Formula, Space group, Functional, Result
Ba3Ge4Pd4, Immm, r2SCAN, minimum Ge–Ge interatomic distance 2.46 Å; shortest Pd–Ge bond length 2.54 Å; shortest Ba–Ge bond length 3.39 Å; shortest Ba–Pd bond length 3.39 Å
EuGe2MgNi2, P-3m1, r2SCAN, shortest Ni–Ge bond length 2.45 Å; shortest Mg–Ni bond length 2.58 Å; shortest Eu–Ge bond length 3.13 Å
NpO8Pb2Zn, Cmmm, r2SCAN, shortest Np–O bond length 2.02 Å; shortest Zn–O bond length 2.07 Å; shortest Pb–O bond length 2.13 Å
MnNi2, Pnma, r2SCAN, shortest Mn–Ni bond length 2.46 Å; minimum Ni–Ni interatomic distance 2.47 Å
BaGe2Ni2, I4/mmm, r2SCAN, shortest Ni–Ge bond length 2.33 Å; shortest Ba–Ge bond length 3.50 Å
GaIn2LaPd4, R-3m, r2SCAN, shortest Pd–Ga bond length 2.55 Å; shortest Pd–In bond length 2.65 Å; shortest La–Pd bond length 3.21 Å
Cu3S4Si, I-42m, r2SCAN, shortest Si–S bond length 2.15 Å; shortest Cu–S bond length 2.27 Å
N3Y4, Pm-3m, r2SCAN, shortest Y–N bond length 2.45 Å
Ag2AuPt, C2/m, r2SCAN, minimum Ag–Ag interatomic distance 2.82 Å; shortest Pt–Au bond length 2.84 Å
Pt2S7Y2, Fd-3m, r2SCAN, shortest Pt–S bond length 2.39 Å; shortest Y–S bond length 2.64 Å
AuBaGaZn2, Imm2, r2SCAN, shortest Au–Ga bond length 2.63 Å; shortest Zn–Ga bond length 2.63 Å; shortest Ba–Au bond length 3.42 Å
YMgNi2Ga2, P-3m1, r2SCAN, shortest Ni–Ga bond length 2.41 Å; shortest Mg–Ni bond length 2.68 Å; shortest Y–Ga bond length 3.08 Å